DFT results

Within DD-PBE0, missing oxygen atom in amorphous In-Zn oxide with an In-to-Zn atomic ratio of 1:2 (Fermi energy at EC, chemical potential set by ½O₂) (remark: a learned potential made the glass; not checked against measurements) is found to have a std. dev. over samples of E_f at the most stable site, charge +2 of 0.24 eV.